Computed values

C occupying an interstitial site at the (101) twin boundary of C54-structured TiSi2, solute coverage 1.24 nm⁻², axes a < b < c by DFT (r2SCAN) => shortest carbon-silicon distance 1.85 Å, shortest carbon-titanium distance 2.07 Å, Bader charge on the carbon solute -2.78 e, dilation normal to the GB plane relative to the clean GB 0.08 Å